Relaxed structures from a DFT study of these cases:
- an O vacancy with added H and F near the interface of amorphous Al2O3 on amorphous SiO2
- an O vacancy near the interface of amorphous Al2O3 on amorphous SiO2

They can include metastable forms and reference structures, such as a clean host or a free molecule. Learned potentials proposed many of the starting structures, and made any amorphous part.

A periodic cell (Al52FHO147Si35), relaxed in r2SCAN:
236
Lattice="11 0 0 0 11 0 0 0 24.3453" pbc="T T T"
Al 2.386 8.424 0.035
Al 5.356 0.989 0.132
Al 2.495 2.901 0.13
O 2.88 6.338 0.192
Si 7.118 7.414 0.277
O 1.037 1.948 0.357
Si 8.89 5.146 0.409
O 4.192 8.701 0.361
O 4.066 2.14 0.493
Al 5.99 4.81 0.582
O 2.39 10.299 0.591
Al 0.879 0.211 0.75
Al 10.505 2.794 0.846
O 7.643 4.338 1.131
O 9.438 1.514 1.187
O 6.048 6.533 1.187
Al 9.836 7.76 1.235
O 8.077 8.29 1.292
O 9.546 6.031 1.637
Al 3.839 10.008 1.617
O 5.142 0.189 1.742
O 1.849 8.001 1.676
O 2.642 3.689 1.755
Al 2.38 6.324 1.923
O 5.434 4.076 2.061
Al 4.168 2.921 2.169
O 10.914 3.524 2.401
O 0.619 10.855 2.495
Al 8.509 1.234 2.581
O 10.489 8.535 2.608
O 7.493 10.807 2.812
O 1.18 5.528 2.916
Al 5.421 6.768 2.929
Al 7.416 9.06 2.917
Al 1.248 9.182 2.867
Al 7.123 4.085 2.988
Al 10.32 5.139 2.974
O 5.79 8.454 2.974
O 7.089 2.249 3.106
Al 1.52 3.678 3.173
O 3.671 6.437 3.183
O 3.07 9.871 3.184
Al 5.93 0.843 3.273
O 4.419 1.988 3.636
O 8.756 4.368 3.663
Al 0.335 0.866 3.916
O 1.673 1.984 3.863
O 6.347 5.578 3.917
O 9.606 1.323 3.977
O 8.367 8.352 4.191
O 10.17 6.243 4.321
Al 10.183 7.979 4.336
O 2.738 4.074 4.433
O 1.001 8.515 4.478
Al 3.859 10.273 4.698
O 5.545 10.835 4.711
Al 3.005 5.761 4.781
Al 3.149 2.341 4.981
Al 9.109 5.151 5.309
Al 9.425 2.311 5.434
O 10.901 3.227 5.439
O 0.28 10.886 5.452
O 3.003 0.541 5.608
O 3.526 8.809 5.648
Al 6.211 5.922 5.743
O 4.381 5.699 5.821
O 8.371 3.589 6.038
O 8.001 6.334 5.993
Al 7.872 8.201 5.984
Al 1.82 8.331 5.978
O 1.965 6.587 6.137
O 6.063 7.692 6.133
O 8.01 10.072 6.088
O 9.991 8.369 6.159
Al 6.519 0.013 6.251
Al 9.741 10.361 6.439
Al 1.611 0.16 6.593
O 6.559 1.631 6.733
O 3.498 2.96 6.68
O 10.279 5.425 6.699
O 9.531 1.178 6.769
Al 4.715 8.493 6.897
Al 10.978 3.891 7.029
O 6.081 4.569 6.998
Al 7.116 3.167 7.17
Al 4.318 4.543 7.258
O 5.641 9.936 7.282
O 1.662 9.526 7.367
Al 9.755 6.882 7.511
O 1.254 1.438 7.734
O 1.529 4.23 7.704
Al 1.801 5.95 7.85
O 8.328 8.12 7.908
O 10.059 10.401 8.249
Al 10.483 1.296 8.332
Al 2.512 2.809 8.259
O 3.511 5.863 8.345
O 10.101 3.11 8.394
O 0.394 6.984 8.447
O 3.972 8.745 8.536
O 8.834 5.837 8.826
O 7.378 3.399 8.97
O 4.235 3.591 8.962
Al 2.399 9.379 9.02
Al 5.666 9.576 9.029
Al 8.774 9.531 9.059
Al 9.002 4.138 9.355
Al 7.827 7.173 9.449
O 7.293 10.375 9.393
O 5.005 0.104 9.713
O 6.206 7.934 9.699
Al 5.814 3.661 9.821
O 1.9 2.736 9.952
O 2.385 10.853 9.989
Al 3.677 5.337 10.14
H 8.896 8.284 10.057
O 10.814 1.056 10.179
O 1.701 5.46 10.172
Al 0.621 6.881 10.229
O 1.848 8.21 10.311
O 5.543 5.261 10.43
Al 6.594 0.654 10.506
Al 1.594 1.253 10.834
O 8.231 1.265 10.882
O 9.779 4.147 10.93
F 9.539 10.034 10.905
O 5.883 2.399 11.087
O 3.966 6.87 11.119
Al 3.989 10.812 11.119
Si 9.623 0.616 11.212
O 7.742 6.605 11.164
Al 5.847 6.922 11.226
Al 1.466 3.973 11.277
O 10.352 7.222 11.311
Si 2.894 7.973 11.626
O 3.27 4.152 11.689
O 3.638 9.321 11.898
O 5.771 10.911 11.942
O 3.071 0.99 12.073
O 0.911 2.354 12.214
O 7.576 3.944 12.236
Si 9.005 7.022 12.161
Si 9.145 4.288 12.422
Si 6.398 2.951 12.59
O 0.872 4.935 12.635
O 10.109 0.678 12.733
O 1.972 7.373 12.786
O 5.978 7.733 12.797
O 9.204 5.735 13.115
O 8.535 8.266 13.083
O 5.273 3.853 13.321
Si 3.667 4.029 13.281
Si 10.774 2.037 13.364
Si 6.059 0.234 13.504
O 6.83 1.676 13.495
O 9.711 3.211 13.457
Si 1.613 5.984 13.578
Si 3.215 1.11 13.712
Si 7.052 8.397 13.786
O 3.077 2.693 14.015
O 3.049 5.313 14.053
O 6.859 10.002 14.117
O 4.625 0.501 14.198
O 2.099 0.208 14.441
O 0.657 6.418 14.782
O 0.138 1.74 14.894
O 7.059 7.715 15.253
Si 1.06 0.628 15.616
Si 10.968 6.528 16.218
O 0.239 10.375 16.164
O 10.322 7.999 16.448
O 9.792 5.434 16.456
O 1.857 1.31 16.817
Si 6.866 7.838 16.848
O 5.391 7.291 17.23
O 1.132 6.295 17.303
Si 10.677 9.34 17.274
O 7.088 9.417 17.296
O 8.149 1.187 17.605
O 7.79 6.729 17.577
O 1.721 3.751 17.66
Si 8.837 5.522 17.773
O 3.202 8.329 17.918
O 8.19 4.016 17.972
Si 1.882 2.227 18.127
O 9.437 9.98 18.063
Si 7.954 10.588 18.077
Si 1.86 5.242 18.263
O 3.416 5.694 18.282
Si 4.216 7.117 18.292
O 0.71 8.984 18.447
Si 8.006 2.518 18.597
O 3.308 2.009 18.864
O 9.751 6.07 19.003
Si 2.204 8.994 18.994
O 0.751 1.725 19.199
O 6.517 2.283 19.232
O 2.622 10.512 19.249
O 7.275 10.761 19.551
O 1.111 5.212 19.71
O 4.723 7.273 19.842
Si 3.329 0.781 19.926
O 9.051 2.415 19.857
O 4.829 0.394 20.236
Si 6.331 0.947 20.156
Si 10.672 5.724 20.292
O 2.339 8.111 20.346
Si 0.796 1.395 20.806
O 9.713 4.692 21.078
Si 3.669 7.516 21.061
O 2.379 1.215 21.191
Si 9.58 3.121 21.234
O 10.956 0.107 21.27
O 0.004 6.811 21.405
O 0.081 2.61 21.587
O 6.633 1.338 21.662
O 3.37 6.185 21.91
O 4.309 8.616 22.055
O 9.925 8.964 22.107
O 8.573 2.818 22.455
Si 10.106 10.502 22.529
Si 0.016 7.869 22.612
O 8.669 0.205 22.731
Si 7.717 1.497 22.832
O 1.527 8.361 22.911
O 2.486 4.063 23.239
Si 3.425 5.359 23.298
Si 5.059 9.143 23.354
O 5.127 10.715 23.364
O 6.474 8.368 23.528
O 4.957 4.903 23.593
O 7.995 6.235 23.89
O 10.846 10.51 23.947
O 10.489 7.378 24.059
O 6.884 1.72 24.194
O 10.002 4.165 24.221

A periodic cell (Al52FHO147Si35), relaxed in r2SCAN:
236
Lattice="11 0 0 0 11 0 0 0 24.3453" pbc="T T T"
Al 2.396 8.455 0.009
Al 5.365 1.009 0.123
Al 2.479 2.906 0.125
O 2.9 6.34 0.168
Si 7.131 7.415 0.301
O 1.018 1.963 0.353
Si 8.906 5.15 0.404
O 4.197 8.731 0.375
O 4.025 2.101 0.482
Al 6.006 4.793 0.545
O 2.379 10.322 0.583
Al 0.86 0.231 0.746
Al 10.491 2.8 0.862
O 7.659 4.348 1.124
O 9.438 1.511 1.216
O 6.03 6.524 1.159
Al 9.861 7.758 1.216
O 8.098 8.262 1.331
O 9.588 6.029 1.621
O 1.825 8.006 1.621
Al 3.835 10.068 1.603
O 5.176 0.208 1.741
O 2.638 3.684 1.755
Al 2.371 6.338 1.891
O 5.452 3.991 1.979
Al 4.157 2.889 2.155
O 10.915 3.55 2.402
O 0.633 10.869 2.494
Al 8.534 1.224 2.628
O 10.48 8.559 2.584
Al 1.27 9.196 2.816
O 1.194 5.552 2.934
Al 5.401 6.763 2.89
O 7.527 10.789 2.865
Al 7.11 4.066 2.964
Al 10.316 5.152 2.992
O 5.895 8.401 3.046
Al 7.503 9.037 2.982
O 7.106 2.232 3.134
O 3.65 6.476 3.146
Al 1.519 3.685 3.177
O 3.102 9.891 3.176
Al 5.941 0.831 3.301
O 4.422 1.998 3.647
O 8.74 4.391 3.647
O 6.237 5.503 3.835
Al 0.369 0.84 3.946
O 1.668 1.998 3.881
O 9.655 1.341 4.004
O 10.176 6.259 4.339
Al 10.26 7.996 4.335
O 8.476 8.406 4.311
O 2.711 4.1 4.444
O 1.054 8.498 4.383
Al 2.908 5.826 4.738
Al 3.833 10.275 4.739
O 5.549 10.825 4.744
Al 3.15 2.38 4.993
Al 9.052 5.181 5.299
Al 9.48 2.34 5.452
O 10.917 3.321 5.471
O 0.343 10.887 5.5
O 3.033 0.606 5.628
Al 6.093 5.899 5.641
O 3.383 8.889 5.745
O 4.289 5.695 5.775
O 7.825 6.294 5.766
O 8.385 3.585 6.039
Al 7.709 8.115 6.012
O 1.901 6.655 6.122
O 5.925 7.674 6.132
Al 1.513 8.42 6.054
O 8.064 10.014 6.171
O 10.475 8.418 6.282
Al 6.571 10.983 6.274
Al 1.664 0.231 6.642
Al 9.779 10.348 6.573
O 3.481 3.002 6.723
O 10.17 5.511 6.734
O 9.591 1.198 6.776
O 6.611 1.595 6.8
O 6.034 4.535 6.884
Al 4.621 8.531 6.937
Al 10.971 4.02 7.043
Al 7.097 3.18 7.135
Al 4.31 4.577 7.221
O 5.671 9.919 7.3
O 1.651 9.647 7.48
Al 9.969 7.024 7.564
O 8.388 7.879 7.696
O 1.286 1.529 7.768
O 1.527 4.327 7.752
Al 1.906 6.035 7.808
Al 10.517 1.379 8.327
Al 2.503 2.886 8.291
O 3.603 5.972 8.299
O 10.106 3.199 8.405
O 10.09 10.528 8.381
O 0.559 7.046 8.483
O 3.98 8.834 8.617
O 7.343 3.566 8.925
O 4.249 3.715 9.011
Al 5.71 9.599 9.042
O 9.078 5.893 9.063
Al 2.411 9.47 9.081
Al 8.975 4.186 9.336
Al 7.947 7.303 9.341
O 7.309 10.319 9.547
O 6.265 7.937 9.601
Al 9.008 9.965 9.641
O 5.036 0.186 9.71
H 9.135 8.389 9.805
Al 5.83 3.738 9.867
O 1.977 2.805 10.027
Al 3.786 5.472 10.09
O 2.392 10.941 10.058
O 10.834 1.346 10.18
O 1.861 5.527 10.204
Al 0.751 6.942 10.26
O 8.214 1.47 10.364
O 1.918 8.296 10.382
Al 6.612 0.709 10.487
O 5.624 5.339 10.476
Al 1.599 1.32 10.901
Si 9.563 1.8 11.089
O 9.569 3.615 11.093
O 7.835 6.809 11.109
O 4.058 6.978 11.101
Al 4.02 10.903 11.13
O 5.973 2.548 11.198
Al 5.95 7.021 11.178
F 9.637 10.261 11.165
Al 1.68 4.051 11.312
O 10.464 7.354 11.293
Si 2.988 8.055 11.665
O 3.387 4.19 11.813
O 3.713 9.415 11.942
O 5.82 0.019 11.954
O 3.123 1.077 12.113
Si 9.096 7.176 12.099
O 0.936 2.362 12.333
O 0.911 5.036 12.542
O 9.631 1.368 12.624
O 7.627 4.002 12.649
Si 9.186 4.317 12.669
Si 6.39 3.015 12.753
O 2.096 7.418 12.835
O 6.052 7.797 12.768
O 9.319 5.848 12.981
O 8.614 8.329 13.12
Si 3.676 4.053 13.419
Si 6.083 0.261 13.535
Si 10.757 2.176 13.481
O 5.279 3.891 13.521
O 6.838 1.704 13.587
Si 1.617 6.042 13.575
Si 3.239 1.129 13.754
O 10.033 3.572 13.798
Si 7.114 8.437 13.783
O 3.078 2.699 14.12
O 6.886 10.029 14.135
O 4.646 0.505 14.23
O 2.977 5.311 14.163
O 2.125 0.197 14.444
O 0.579 6.476 14.713
O 10.991 1.481 14.886
O 7.09 7.72 15.234
Si 1.072 0.536 15.625
Si 10.941 6.524 16.18
O 0.394 10.235 16.231
O 9.775 5.42 16.419
O 10.271 7.969 16.489
O 1.805 1.354 16.775
Si 6.879 7.848 16.826
O 1.149 6.282 17.21
O 5.385 7.348 17.2
Si 10.694 9.279 17.329
O 7.133 9.42 17.273
O 8.158 1.192 17.582
O 1.734 3.77 17.639
O 7.765 6.71 17.558
Si 8.827 5.517 17.745
O 8.179 4.015 17.944
O 3.19 8.351 17.929
Si 1.87 2.245 18.102
O 9.475 10.016 18.06
Si 7.979 10.596 18.061
Si 1.873 5.268 18.216
O 3.429 5.723 18.241
Si 4.224 7.147 18.275
O 0.677 8.875 18.531
Si 8.002 2.519 18.576
O 3.304 1.997 18.812
O 9.754 6.075 18.959
Si 2.191 8.987 19.023
O 0.744 1.761 19.185
O 6.512 2.275 19.202
O 2.555 10.529 19.229
O 7.282 10.761 19.526
O 1.126 5.271 19.662
O 9.052 2.432 19.83
O 4.747 7.279 19.822
Si 3.315 0.782 19.888
Si 6.319 0.936 20.122
O 4.817 0.37 20.174
Si 10.683 5.758 20.252
O 2.384 8.134 20.379
Si 0.798 1.414 20.79
O 9.744 4.712 21.041
Si 3.713 7.509 21.062
O 2.388 1.246 21.159
Si 9.575 3.146 21.206
O 10.982 0.11 21.251
O -0.001 6.855 21.359
O 6.609 1.325 21.631
O 0.062 2.61 21.582
O 3.388 6.17 21.885
O 4.361 8.584 22.078
O 9.916 8.992 22.095
O 8.526 2.872 22.398
Si 10.111 10.53 22.511
Si 0.011 7.894 22.587
O 8.69 0.269 22.693
Si 7.701 1.535 22.788
O 1.522 8.385 22.894
O 2.49 4.063 23.23
Si 3.441 5.352 23.28
Si 5.086 9.153 23.374
O 5.132 10.726 23.362
O 4.973 4.889 23.555
O 6.51 8.405 23.57
O 8.005 6.245 23.895
O 10.839 10.528 23.935
O 10.481 7.382 24.023
O 6.874 1.763 24.151
O 9.997 4.15 24.204

A periodic cell (Al52FHO147Si35, charge +2), relaxed in r2SCAN:
236
Lattice="11 0 0 0 11 0 0 0 24.3453" pbc="T T T"
Al 2.388 8.317 0.045
Al 5.33 0.996 0.121
Al 2.488 2.904 0.183
O 2.879 6.303 0.224
Si 7.106 7.372 0.245
O 1.052 1.926 0.373
Si 8.895 5.112 0.437
O 4.191 8.659 0.363
O 4.065 2.162 0.547
Al 6.004 4.774 0.604
O 2.358 10.226 0.584
Al 0.878 0.181 0.701
Al 10.526 2.782 0.824
O 9.429 1.519 1.105
O 7.655 4.312 1.208
O 6.052 6.507 1.194
Al 9.832 7.704 1.226
O 8.075 8.25 1.255
Al 3.82 9.985 1.578
O 5.11 0.177 1.732
O 9.529 5.975 1.701
O 1.859 7.935 1.712
O 2.603 3.677 1.842
Al 2.38 6.253 1.958
O 5.424 4.096 2.122
Al 4.15 2.936 2.216
O 10.908 3.502 2.408
Al 8.488 1.215 2.469
O 0.626 10.861 2.463
O 10.491 8.537 2.563
O 7.476 10.803 2.726
Al 7.394 9.065 2.804
Al 1.247 9.181 2.821
Al 5.44 6.756 2.913
Al 7.09 4.065 3.018
Al 10.359 5.097 3.026
O 1.192 5.5 3.032
O 5.785 8.446 2.974
O 7.086 2.227 3.093
Al 5.927 0.832 3.218
O 3.706 6.385 3.194
O 3.054 9.881 3.16
Al 1.486 3.657 3.31
O 4.413 1.972 3.668
Al 0.316 0.854 3.865
O 9.597 1.334 3.872
O 8.696 4.179 3.882
O 1.639 1.98 4.014
O 6.398 5.619 3.969
O 8.368 8.431 4.104
O 10.057 6.301 4.261
Al 10.173 8.037 4.296
O 2.821 4.035 4.517
O 0.951 8.568 4.469
Al 3.873 10.307 4.639
O 5.561 10.852 4.671
Al 3.083 5.736 4.783
Al 3.193 2.327 5.049
Al 9.333 2.606 5.075
O 10.815 3.592 5.163
Al 9.17 5.284 5.373
O 0.261 10.864 5.388
O 3.045 0.535 5.649
O 3.565 8.82 5.575
Al 6.234 5.987 5.782
Al 7.913 8.289 5.824
O 4.407 5.815 5.923
Al 1.883 8.312 5.886
O 1.925 6.572 5.95
O 8.05 6.432 6.128
O 6.149 7.791 6.149
O 7.972 10.136 6.109
Al 6.503 0.134 6.189
O 9.82 8.386 6.166
Al 9.678 10.594 6.289
O 8.65 3.777 6.352
Al 1.597 0.081 6.522
O 9.621 1.422 6.525
O 6.696 1.775 6.57
O 10.428 5.599 6.746
Al 4.761 8.593 6.823
O 3.531 2.991 6.888
Al 10.634 3.846 6.909
O 6.119 4.612 6.998
Al 7.205 3.257 7.228
O 5.585 10.098 7.228
O 1.678 9.463 7.31
Al 4.324 4.635 7.379
O 1.253 4.092 7.521
Al 1.417 5.84 7.502
Al 9.713 6.984 7.591
O 1.194 1.334 7.663
Al 2.207 2.753 8.1
O 9.963 10.574 8.094
Al 10.448 1.33 8.224
O 3.069 5.717 8.262
O 0.375 7.065 8.438
O 8.534 8.134 8.416
O 10.117 3.066 8.464
O 4.04 8.739 8.465
O 8.909 5.795 8.934
Al 2.449 9.309 8.946
O 7.483 3.44 9.017
Al 5.649 9.727 8.965
Al 8.725 9.755 8.981
O 4.597 4.155 9.22
O 7.253 10.562 9.297
Al 9.107 4.108 9.431
Al 7.659 6.941 9.521
O 4.974 0.21 9.713
O 6.223 8.141 9.731
O 1.99 2.703 9.874
Al 6.141 4.052 10.001
Al 3.302 5.148 10.007
O 2.404 10.733 9.99
O 10.854 0.989 10.117
Al 0.659 6.879 10.162
O 1.981 8.098 10.231
O 1.496 5.344 10.27
O 6.512 5.758 10.405
Al 6.561 0.826 10.475
F 9.444 9.987 10.689
Al 1.648 1.198 10.772
O 8.264 1.299 10.841
O 9.9 4.122 10.996
O 3.978 6.582 10.992
Si 9.641 0.608 11.132
O 5.98 2.591 11.097
Al 5.634 7.212 11.138
O 8.342 7.589 11.085
Al 4.029 10.722 11.113
Al 1.321 3.92 11.381
O 10.758 7.448 11.5
Si 2.975 7.806 11.519
H 7.57 7.978 11.593
O 3.994 9.026 11.613
O 3.167 4.094 11.704
O 5.807 0.001 11.919
O 3.037 0.801 12.101
O 0.898 2.283 12.168
O 7.647 4.024 12.32
Si 9.43 7.296 12.34
Si 9.233 4.327 12.471
Si 6.438 3.038 12.645
O 6.385 7.854 12.617
O 10.089 0.61 12.661
O 0.839 4.9 12.77
O 2.176 7.298 12.789
O 9.245 5.846 12.99
Si 10.761 1.958 13.343
Si 3.645 3.986 13.276
O 5.268 3.953 13.271
O 8.843 8.36 13.405
Si 6.109 0.279 13.495
O 6.823 1.746 13.532
O 9.759 3.196 13.47
Si 1.649 5.97 13.638
Si 3.235 1.01 13.738
Si 7.258 8.485 13.868
O 3.141 2.603 13.974
O 3.044 5.236 14.113
O 6.997 10.084 14.067
O 4.662 0.405 14.188
O 2.137 0.125 14.496
O 0.139 1.621 14.845
O 0.668 6.546 14.761
O 6.98 7.747 15.248
Si 1.067 0.561 15.646
Si 10.972 6.534 16.223
O 0.239 10.325 16.203
O 9.805 5.417 16.401
O 10.289 7.978 16.49
O 1.841 1.306 16.812
Si 6.85 7.819 16.876
O 5.385 7.264 17.246
O 1.153 6.257 17.266
Si 10.66 9.309 17.329
O 7.094 9.391 17.308
O 7.795 6.682 17.516
O 8.132 1.156 17.605
O 1.685 3.719 17.666
Si 8.843 5.475 17.729
O 8.194 3.974 17.921
O 3.181 8.274 17.93
Si 1.851 2.2 18.145
O 9.428 9.964 18.11
Si 7.943 10.57 18.109
Si 1.859 5.209 18.258
O 3.42 5.643 18.273
Si 4.205 7.072 18.306
O 0.694 8.928 18.487
Si 7.988 2.494 18.59
O 3.273 1.985 18.885
O 9.752 6.016 18.961
Si 2.197 8.954 19.012
O 0.714 1.673 19.195
O 6.498 2.268 19.224
O 2.622 10.476 19.224
O 7.248 10.75 19.57
O 1.114 5.212 19.704
Si 3.302 0.745 19.933
O 9.025 2.4 19.855
O 4.714 7.226 19.853
Si 6.303 0.944 20.165
O 4.806 0.382 20.254
Si 10.663 5.7 20.27
O 2.334 8.083 20.37
Si 0.752 1.331 20.802
O 9.722 4.664 21.068
Si 3.666 7.484 21.07
O 2.333 1.142 21.194
Si 9.565 3.096 21.231
O 10.897 0.044 21.251
O 10.968 6.808 21.369
O 0.052 2.55 21.592
O 6.599 1.348 21.674
O 3.38 6.163 21.944
O 4.291 8.602 22.056
O 9.865 8.911 22.166
O 8.56 2.808 22.462
Si 10.055 10.463 22.526
Si 10.974 7.811 22.619
O 8.624 0.181 22.734
Si 7.697 1.492 22.833
O 1.481 8.293 22.95
O 2.47 4.047 23.281
Si 3.429 5.327 23.318
Si 5.046 9.121 23.348
O 5.103 10.695 23.387
O 6.46 8.333 23.51
O 4.952 4.857 23.633
O 7.965 6.159 23.905
O 10.812 10.494 23.935
O 10.448 7.256 24.056
O 6.864 1.722 24.206
O 10.01 4.156 24.226

A periodic cell (Al52FHO147Si35, charge +2), relaxed in r2SCAN:
236
Lattice="11 0 0 0 11 0 0 0 24.3453" pbc="T T T"
Al 2.399 8.306 0.041
Al 5.341 0.99 0.126
Al 2.505 2.907 0.177
O 2.884 6.303 0.218
Si 7.113 7.37 0.255
O 1.073 1.927 0.37
Si 8.911 5.112 0.419
O 4.202 8.649 0.376
O 4.071 2.151 0.549
Al 6.016 4.767 0.584
O 2.373 10.22 0.57
Al 0.898 0.179 0.674
Al 10.545 2.783 0.81
O 9.443 1.524 1.092
O 7.67 4.308 1.185
O 6.054 6.497 1.188
Al 9.838 7.704 1.223
O 8.075 8.235 1.287
Al 3.826 9.99 1.571
O 5.121 0.175 1.743
O 9.548 5.972 1.684
O 1.844 7.925 1.703
O 2.627 3.693 1.835
Al 2.381 6.245 1.953
O 5.447 4.073 2.098
Al 4.165 2.928 2.214
O 10.934 3.497 2.396
O 0.643 10.853 2.435
Al 8.505 1.21 2.453
O 10.469 8.549 2.568
O 7.486 10.803 2.723
Al 7.399 9.065 2.828
Al 1.246 9.173 2.812
Al 5.437 6.74 2.904
Al 7.112 4.057 2.995
Al 10.358 5.089 3.015
O 1.198 5.499 3.046
O 5.803 8.422 3.001
O 7.113 2.223 3.103
Al 5.947 0.832 3.226
O 3.702 6.381 3.191
O 3.067 9.872 3.157
Al 1.507 3.657 3.297
O 4.445 1.972 3.674
Al 0.353 0.859 3.827
O 8.734 4.181 3.832
O 9.624 1.306 3.854
O 6.388 5.59 3.947
O 1.679 1.975 3.985
O 10.033 6.307 4.241
O 8.367 8.547 4.194
Al 10.17 8.039 4.296
O 2.83 4.032 4.516
O 0.953 8.545 4.452
Al 3.895 10.279 4.638
O 5.601 10.826 4.682
Al 3.065 5.738 4.783
Al 3.214 2.327 5.049
Al 9.357 2.568 5.072
O 10.838 3.55 5.168
Al 9.157 5.255 5.344
O 0.332 10.863 5.347
O 3.088 0.531 5.644
O 3.55 8.797 5.566
Al 6.213 5.956 5.755
O 4.391 5.815 5.922
Al 7.911 8.204 5.895
Al 1.863 8.309 5.884
O 1.914 6.569 5.976
O 8.014 6.382 6.055
Al 6.444 0.107 6.244
O 6.132 7.759 6.166
O 9.854 8.397 6.157
Al 9.779 10.562 6.231
O 8.614 3.732 6.288
O 7.978 10.085 6.439
Al 1.641 0.087 6.521
O 9.608 1.362 6.483
O 6.667 1.731 6.63
O 10.383 5.583 6.72
Al 4.718 8.523 6.833
O 3.525 2.989 6.893
Al 10.676 3.857 6.897
O 6.107 4.586 6.972
Al 7.196 3.238 7.215
O 5.521 10.044 7.236
O 1.662 9.465 7.3
Al 4.33 4.626 7.392
O 1.274 4.122 7.544
O 1.186 1.347 7.634
Al 1.486 5.859 7.562
Al 9.736 6.946 7.622
Al 2.203 2.752 8.113
O 9.983 10.535 8.054
Al 10.441 1.296 8.227
O 8.394 8.074 8.226
O 3.124 5.748 8.283
Al 8.419 9.824 8.309
O 10.104 3.049 8.407
O 0.376 7.043 8.458
O 3.976 8.701 8.464
O 8.906 5.798 8.914
O 7.482 3.437 8.992
Al 2.394 9.293 8.962
Al 5.548 9.674 8.991
O 4.604 4.145 9.225
O 7.186 10.504 9.258
Al 9.105 4.096 9.396
Al 7.6 6.925 9.444
O 4.921 0.191 9.696
O 6.17 8.104 9.722
O 1.958 2.688 9.873
Al 6.151 4.016 10.008
Al 3.338 5.168 10.039
O 2.352 10.732 9.976
O 10.807 0.966 10.093
Al 0.655 6.869 10.204
O 1.979 8.073 10.248
O 1.516 5.341 10.252
Al 6.529 0.788 10.446
O 6.546 5.723 10.384
Al 1.579 1.187 10.768
O 8.221 1.274 10.76
F 9.401 9.951 10.797
O 9.894 4.115 10.956
O 4.028 6.595 11.013
O 8.302 7.62 10.982
H 8.148 8.577 10.995
Si 9.573 0.529 11.09
O 5.928 2.542 11.071
Al 3.978 10.738 11.108
Al 5.733 7.166 11.198
Al 1.319 3.914 11.368
O 10.722 7.421 11.52
Si 3 7.802 11.533
O 3.941 9.07 11.633
O 3.165 4.095 11.697
O 5.78 10.973 11.892
O 2.986 0.816 12.086
O 0.86 2.29 12.153
O 7.617 3.944 12.226
Si 9.351 7.299 12.295
Si 9.186 4.311 12.413
O 10.011 0.654 12.628
Si 6.406 2.981 12.616
O 0.821 4.911 12.741
O 6.263 7.737 12.743
O 2.175 7.283 12.782
O 9.111 5.84 12.891
Si 10.703 1.971 13.312
O 5.26 3.92 13.257
Si 3.636 3.977 13.273
O 8.781 8.367 13.348
Si 6.07 0.236 13.473
O 6.797 1.701 13.511
O 9.732 3.237 13.457
Si 1.633 5.963 13.628
Si 3.193 1.008 13.723
Si 7.203 8.432 13.863
O 3.115 2.6 13.968
O 3.025 5.221 14.108
O 6.927 10.035 14.062
O 4.619 0.392 14.154
O 2.093 0.132 14.486
O 0.087 1.627 14.814
O 0.649 6.529 14.755
O 7.057 7.737 15.29
Si 1.017 0.579 15.626
Si 10.962 6.54 16.221
O 0.2 10.344 16.202
O 9.79 5.429 16.411
O 10.283 7.985 16.487
O 1.794 1.329 16.79
Si 6.868 7.823 16.9
O 5.391 7.27 17.242
O 1.145 6.271 17.267
Si 10.649 9.316 17.329
O 7.086 9.397 17.343
O 8.134 1.158 17.626
O 7.794 6.691 17.58
O 1.68 3.737 17.653
Si 8.843 5.481 17.748
O 8.197 3.978 17.936
O 3.188 8.284 17.928
Si 1.836 2.216 18.125
O 9.425 9.96 18.134
Si 7.943 10.573 18.132
Si 1.861 5.223 18.249
O 3.423 5.654 18.261
Si 4.211 7.079 18.297
O 0.698 8.934 18.475
Si 7.989 2.499 18.604
O 3.264 1.99 18.853
O 9.769 6.006 18.974
Si 2.199 8.964 19.003
O 0.704 1.705 19.19
O 6.499 2.28 19.241
O 2.616 10.49 19.21
O 7.252 10.762 19.597
O 1.135 5.218 19.706
O 4.716 7.229 19.849
Si 3.297 0.76 19.911
O 9.024 2.408 19.872
O 4.798 0.399 20.247
Si 6.298 0.955 20.177
Si 10.683 5.698 20.276
O 2.341 8.104 20.37
Si 0.75 1.34 20.789
O 9.75 4.666 21.089
Si 3.668 7.49 21.064
O 10.907 0.037 21.217
O 2.332 1.161 21.176
Si 9.565 3.101 21.246
O 10.985 6.813 21.371
O 0.042 2.532 21.615
O 6.58 1.354 21.693
O 3.375 6.167 21.935
O 4.304 8.589 22.066
O 9.87 8.918 22.155
O 8.544 2.828 22.47
Si 10.064 10.473 22.497
Si 10.982 7.823 22.612
O 8.637 0.199 22.71
Si 7.698 1.499 22.834
O 1.488 8.3 22.95
O 2.477 4.048 23.275
Si 3.433 5.33 23.306
Si 5.054 9.115 23.357
O 5.098 10.688 23.4
O 6.477 8.345 23.527
O 4.958 4.86 23.62
O 7.975 6.167 23.902
O 10.826 10.514 23.905
O 10.45 7.274 24.05
O 6.879 1.709 24.22
O 10.032 4.16 24.214
